Calculated properties

PBEsol on rescaled r2SCAN geometries gives cleavage on the (10-14) plane of SiC (P63mc) (4H polytype, cut between atomic planes 0.16 Å apart, with Si outermost on one side and C on the other) (remark: not checked against measurements; may be of another magnetic state) a peak cohesive stress in unrelaxed cleavage, approximated by the stress at r2SCAN's peak-stress opening of 71.3 GPa.